First-principles data

1. Ca₂NiFeO₆ (C2/m): r²SCAN+U magnitude of the Ni quadrupole coupling constant 1.62 MHz, highest nuclear quadrupole resonance frequency of nickel 0.826 MHz, Vzz(Fe) 0.13 ×10²¹ V/m², η of the EFG at Fe 0.46